DFT results

Task: estimate the ωB97M-V//ωB97X-D3(BJ) result for the product complex of the gas-phase protolysis IrCp(CO)2 + N2H4 → Ir(NH2NH)(CO)2 + CpH (singlet spin state) (remark: not checked against measurements).
Answer: relative enthalpy at 298 K (vs. separated reactants) 74.8 kJ/mol

Task: estimate the r²SCAN result for copper in Fm$\bar{3}$m.
Answer: bulk N(E$_F$) 0.282 states/(eV atom)

Q: What does r²SCAN + Landauer transport give for O at the Σ11 (113)[1-10] symmetric tilt grain boundary in bcc Mo (interstitial, 1.01 solute atoms per nm²) (remark: this method missed its lab check on pure metals' clean boundaries; may not be converged)?
A: The Δγ$_{GB}$ (specific resistance change from the clean GB) is 0.086 fΩ m², the resistance–area product (RA) is 0.944 fΩ m², the mean electron reflectance is 53.5 % and the ballistic Landauer conductance per unit area is 0.5668 ×10¹⁵ S/m².

Task: estimate the ωB97M-V//ωB97X-D3(BJ) result for the gas-phase dissociation ZnMe(SiCl3)⁻ → ZnMe + SiCl3⁻ (remark: not checked against measurements).
Answer: ΔE$_{diss}$(0 K) 0.80 eV

Task: estimate the BEEF-vdW on rescaled rev-vdW-DF2 geometries result for substitutional Ni (Ru site, 2.2 Å deep) in Ru/Si-terminated RuSi(110) (CsCl prototype) (remark: the same calculation in rev-vdW-DF2 missed its lab check on pure metals).
Answer: Ni-for-Ru replacement energy (reference states: ferromagnetic solid for Ni, elemental solid for Ru) 0.71 eV and segregation energy relative to the equivalent site 4.2 Å below the surface (negative if this site is favored) -0.37 eV

Q: What does r²SCAN+rVV10 give for Li_Al at the 180° (11$\bar{2}$0) domain wall in wurtzite AlN (armchair IDB, charge state q = -2, defect coverage of 1 per 107 Å² of domain wall) (remark: not checked against measurements; uncorrected for its images' field, which can attract the wall)?
A: The binding energy of the defect to the domain wall, positive for attraction is 0.120 eV and the abs(ΔE) between the two domains is 0.000 eV.

Task: estimate the r²SCAN result for an O atom (bonded to 3 In and 1 Zn; 3.32 Å from the defect) at an O vacancy (charge +2; the missing O was bonded to 3 In; nearest metals In at 2.3 Å, In at 2.4 Å, In at 2.7 Å, Ga at 3.0 Å and Zn at 3.1 Å) in a-InGaZnO (In:Ga:Zn = 4:2:3) (remark: such values missed their lab check; a learned potential made the glass; includes a lasting rearrangement of the glass).
Answer: ¹⁷O C_Q -4.44 MHz and η (EFG) 0.57

Task: estimate the r²SCAN ΔSCF on r²SCAN+rVV10 geometries result for a Cl atom (bonded to Al of the surface) of reacted GeCl4 (split into Cl3Ge (on Al and O) and Cl (on Al)) on bare alpha-Al$_2$O$_3$ (0001) (adsorbed at a surface density of 0.73 × 10¹⁴ per cm²) (remark: not checked against measurements; other products may be lower).
Answer: chemical shift ΔE$_b$ of the chlorine 2p3/2 binding energy relative to chlorine bonded to germanium in GeCl$_4$ vapour -3.66 eV, initial-state component of the Cl 2p3/2 binding energy shift with respect to Cl bound to Ge in gaseous GeCl$_4$ -3.16 eV and Cl 2p3/2 final-state shift (screening part only) vs. Ge-bonded Cl in GeCl$_4$(g) -0.50 eV